DFT results

[r²SCAN] Sc4RhPd5 [C2/m]: imaginary part of the dielectric constant due to interband transitions at 0.5 eV = 94, imaginary part of the dielectric constant due to interband transitions at 0.75 eV = 46, imaginary part of the dielectric constant due to interband transitions at 1 eV = 33, imaginary part of the dielectric constant due to interband transitions at 1.25 eV = 25, imaginary part of the dielectric constant due to interband transitions at 1.5 eV = 21, imaginary part of the dielectric constant due to interband transitions at 2 eV = 16